Calculated properties

With r²SCAN molecular dynamics, we obtain for one impact of a neutral 50 eV Ar atom on p(2×2)-reconstructed clean Si(100) with buckled dimers (straight down the normal, aimed 1.31 Å off the Si atom sitting 0.7 Å below the top and 0.90 Å off the Si atom sitting 1.4 Å below the top, slab at 0 K) (remark: the slab is thin for this impact; one trajectory, not a mean) a largest depth attained by Ar along the inward normal from the uppermost host atom (negative above it) of 2.80 Å.